Calculated properties

Crystal  Theory  Remark  Thermochemical threshold at 0 K [eV]
electron-induced dipolar dissociation of gaseous MoClBr<sub>2</sub> into Br⁻ and MoClBr⁺  ωB97M-V//ωB97X-D3(BJ)  not checked against measurements  8.59